Simulation summary

S vacancy near the a-Al₂O₃/monolayer-MoS₂ interface, z = 1.5 Å into the ML MoS₂ from interface 2, site with 3 Mo nearest neighbours
functional: TASK
remark: one site in one model; shallow levels aren't counted; a nearby site is lower; a lower state of another sort isn't counted; a broken-symmetry spin state
ground-state charge for an electron chemical potential at the VBM of monolayer MoS₂: 1 e
charge state with the lowest formation energy for E_F at the CBM of ML MoS₂: -1 e